Simulation summary

When the reaction SiMe2(C2H4CF3)(NMe2) → SiMe2(C2H4CF3)* + NMe2* (SiMe2(C2H4CF3)(NMe2) = (dimethylamino)dimethyl(3,3,3-trifluoropropyl)silane) on a-HfO2 with an OH site density of 6.7 sites/nm² (lateral cell area: 1.19 nm²) is calculated with r2SCAN+rVV10 (remark: not checked against measurements; one patch of a glass that a learned potential made; other bonds change too), the reaction energy from the separated reactants to the adsorbed products is -0.72 eV.